Computed values

MgSnSe3 (Fddd, orthorhombic)
functional: HSE06 hybrid DFT
calculated smallest direct gap: 0.51 eV

Ti4BN2 (Cmcm, orthorhombic)
functional: r2SCAN+rVV10
average volume per atom: 11 Å³ per atom

BaSrScGaSnO3 (P4/nmm)
functional: r2SCAN meta-GGA
ΔEf: -2.4 eV per atom

Gd5Sc3O12 (R-3, rhombohedral), site: Gd1
functional: PBEsol, at the ground state's structure
predicted Ce³⁺ 5d level position below the host CBM: 0.70 eV

Cs3Ta2As4O12I (R-3, rhombohedral)
functional: HSE06 hybrid DFT
calculated band gap: 4.4 eV

CdZn2F6 (P42/mnm, tetragonal)
functional: r2SCAN meta-GGA
calculated band gap: 3.9 eV

TiRu4Si5 (P4/mmm, tetragonal)
functional: r2SCAN meta-GGA
calculated band gap: 0.0 eV

Cr4O5F2 (P1, triclinic)
functional: r2SCAN+U+rVV10
calculated band gap: 3.1 eV

BaSrMgMoO6 (F-43m, cubic)
functional: r2SCAN meta-GGA
shear modulus: 86 GPa
Young's modulus (Y): 214 GPa

RhAuAl3 (P3m1)
functional: r2SCAN meta-GGA
bulk modulus B0: 146 GPa

MgRuS2 (P-3m1, trigonal)
functional: DD-RSH-CAM with spin-orbit coupling
calculated Eg^dir − Eg (DD-RSH-CAM): 0.07 eV

CoNiB (101) (P4/mbm, tetragonal)
functional: r2SCAN meta-GGA
surface energy: 2.6 J m-2

Zr2Ir3AlGe (R3m, rhombohedral)
functional: GGA-PBEsol
bulk modulus B0: 196 GPa

YSbO2S (Pnma, orthorhombic)
functional: HSE06+D3
calculated smallest direct gap: 2.88 eV
calculated band gap including spin-orbit coupling: 2.54 eV
D_calc: 5.35 g/cm3
energy relative to the most stable decomposition products: 148 meV atom⁻¹

Al2Te2O9 (R-3c, rhombohedral)
functional: r2SCAN meta-GGA
shear modulus: 157 GPa
Young's modulus (Y): 379 GPa

SnGe2O6 (P42/mnm, tetragonal)
functional: r2SCAN meta-GGA
D_calc: 6.51 g/cm3
energy relative to the most stable decomposition products: 36 meV atom⁻¹
cohesive energy Ec: 4.92 eV per atom

Li2BiTaO6 (Pc)
functional: HSE06 hybrid DFT
calculated smallest direct gap: 2.36 eV
calculated band gap including spin-orbit coupling: 2.37 eV

CsTi11Bi3 (P-3m1, trigonal)
functional: r2SCAN+rVV10
calculated band gap: 0.0 eV

CuReN2 (P-6m2)
functional: r2SCAN meta-GGA
average volume per atom: 11 Å³ per atom

CuFe2O4 (P4122, tetragonal)
functional: r2SCAN meta-GGA
calculated band gap: 0.6 eV

keithconnite (Pd20Te7), (01-12) face
functional: r2SCAN meta-GGA
r2SCAN-calculated energy of nondissociative adsorption of CH4: -0.18 eV

Ag2PbZnS4 (I-4, tetragonal)
functional: HSE06 hybrid DFT
calculated smallest direct gap: 0.65 eV
calculated band gap including spin-orbit coupling: 0.67 eV

CuHg2BS4 (I-4, tetragonal)
functional: r2SCAN meta-GGA
calculated smallest direct gap: 0.43 eV

Ti3Mo2Tc2 (041) (Cmcm, orthorhombic)
functional: r2SCAN meta-GGA
work function: 3.6 eV

NbO(PO4) (P21/c)
functional: r2SCAN meta-GGA
bulk modulus B0: 58 GPa

Li4Mg24Zn8Hf3O40 (P1, triclinic)
functional: HSE06 hybrid DFT
calculated band gap including spin-orbit coupling: 5.23 eV

Ca2NiCu2 (Immm, orthorhombic)
functional: r2SCAN meta-GGA
ΔEf: -0.1 eV per atom

Ta10C9 (100) (C2/m, monoclinic)
functional: r2SCAN meta-GGA
surface energy: 1.5 J m-2

Sb2O5 (C2/c, monoclinic), neutral oxygen vacancy defect (v(O))
functional: r2SCAN with the RPA's correction
vacancy formation energy for the most electronegative species with RPA correction: 2.60 eV

CaTiN2 (130) (Cmc21, orthorhombic)
functional: r2SCAN meta-GGA
surface energy: 1.2 J m-2

Sn3GeS8 (P-4, tetragonal)
functional: r2SCAN+rVV10
ΔEf: -0.4 eV per atom

Li53N18H (P3m1, trigonal)
functional: HSE06 hybrid DFT
D_calc: 1.72 g/cm3
energy relative to the most stable decomposition products: 7 meV atom⁻¹